TiFe2In(110) surface (space group P4/mmm), d_slab = 8.5 Å | DFT (PBEsol) (remark: doubtful) | N(E) within ~0.2 eV of E_F 0.931 states/eV per atom | DOS spin polarization near E_F -27.90 % | maximum spin magnetic moment on a single atom 1.873 μ_B